Calculated properties

α-cristobalite SiO2(101) with 4.9 single silanols per nm², reaction O-Zr(NEtMe)3* → O-ZrH(NEtMe)2* + MeN=CHMe (β-hydride elimination; following O-H* + Zr(NEtMe)4 → O-Zr(NEtMe)3* + HNEtMe; the grafted Zr is bonded to one O and one OH of the surface), 1.63 nm² cell by transition-state theory on rev-vdW-DF2//r²SCAN+rVV10 (remark: not checked against measurements; the products lie above the transition state) → log₁₀(k/s⁻¹) for barrier crossing at 100 °C -5.9, log₁₀(k/s⁻¹) for barrier crossing at 200 °C -2.0, log₁₀(k/s⁻¹) for barrier crossing at 300 °C 0.6, log₁₀(k/s⁻¹) for barrier crossing at 400 °C 2.4